compound & functional & electron mobility at 300 K (mean over directions) [cm²/(V s)] & electron mobility at 300 K (in the strained plane, on average) [cm²/(V s)] & electron mobility at 300 K (normal to the strained plane) [cm²/(V s)] & hole mobility at 300 K (mean over directions) [cm²/(V s)] & hole mobility at 300 K (in the strained plane, on average) [cm²/(V s)] & hole mobility at 300 K (normal to the strained plane) [cm²/(V s)] \\
\hline
NaCl-type magnesium telluride & PBEsol on HSE06 bands + SOC & 209.9 & 209.9 & 209.9 & 34.08 & 34.08 & 34.08 \\